Simulation summary

Compound & Space group & System & Method & Remark & Result \\
\hline
tetragonal Ag₁₂In₂GaSn & No. 139 & - & rSCAN & - & DOS near E_F (about ±0.4 eV) 0.287 states/eV per atom \\
A-type Lu2O3 & P-3m1 & (0001) surface, 11.4 Å film & rSCAN & - & ionization potential 6.8 eV \\
WMoO6 & Pc & neutral W interstitial, 32-atom cell & r²SCAN & - & maximum atomic displacement in the host lattice 0.645 Å \\
Al₃BN₄ & - & atomically thin sheet & HSEsol & - & ionization potential 6.2 eV \\
CuAl2-type CrSb₂ & - & (1 0 1) slab, film 8.6 angstroms in thickness & LDA & - & DOS near E_F (about ±0.2 eV) 0.914 states/eV per atom; spin polarization ratio near the Fermi energy 30.20 %; maximum site-projected spin moment 2.791 μB \\
hexagonal close-packed Re & - & Hᵢ[0], 48-atom host supercell & r²SCAN & - & DOS near E_F (about ±0.4 eV) 0.727 states/eV per atom \\
tetragonal PdPb₂ & No. 140 & V_Pb[0], 24-atom host supercell & GGA-PBEsol & - & DOS near E_F (about ±0.4 eV) 0.475 states/eV per atom \\
orthorhombic GeSi₃O₈ & No. 65 & V_O[0] (site 3 of 3), 24-site supercell, all Δμ = 0 relative to the elemental phases & PBE+D3(BJ) & doubtful: it includes the strain energy of another functional's geometry & formation energy 4.8 eV \\
wurtzite BeSe & No. 186 & (11-20) slab, film 14.6 angstroms in thickness & LDA & - & ionization potential 6.1 eV \\
3R-MoSSe & R3m & sheet, 2 layers & PBE+rVV10L & - & cleavage energy 0.4 J m-2 \\
GeSb2SeTe3 & R3m & - & r2SCAN+rVV10 & - & theoretical electronic band gap 0.4 eV \\
rhombohedral GeSb₂STe₃ & No. 160 & atomically thin sheet, 1 layer thick & LDA & - & formation energy from the elements -0.1 eV per atom \\